DFT results

Crystal & Space group & Theory & Volume [Å³/atom] \\
\hline
SrGaGe$_{2}$ & P$\bar{3}$m1 & r²SCAN & 24.0 \\
RuIn2 & P4/mmm & r²SCAN & 21.1 \\